DFT results

Compound, Case, Method, Remark, ¹⁷O QCC (C_Q) [MHz]
low-density a-InGaZnO4 (ρ = 5.53 g/cm³), "O atom (bonded to 1 In and 2 Ga; 3.35 Å from the defect) at an O vacancy with one H 2.7 Å away (charge -1; as H on metal; the missing O was bonded to 2 In and 1 Zn; the metals nearest to the vacant site are Zn at 1.7 Å, In at 1.7 Å, In at 2.3 Å, Zn at 3.2 Å and In at 3.3 Å)", HSE06 on r2SCAN geometries, "such values missed their lab check; a learned potential made the glass; metals trap two of the electrons, and in HSE06 such forms are almost never as stable as charge +1", 4.07
a-In–Ga–Zn–O with cation ratio In:Ga:Zn = 2:1:3, "O atom (bonded to 2 In and 1 Ga; 3.24 Å from the defect) at an O vacancy with one H 3.6 Å away (charge -1; as H on metal; the missing O was bonded to 1 In, 2 Ga and 1 Zn; the metals nearest to the vacant site are Ga at 1.3 Å, In at 1.7 Å, Zn at 2.7 Å, Ga at 3.1 Å and Zn at 3.3 Å)", LAK on r2SCAN geometries, "such values missed their lab check; a learned potential made the glass; metals trap two of the electrons, and in HSE06 such forms are almost never as stable as charge +1", 4.17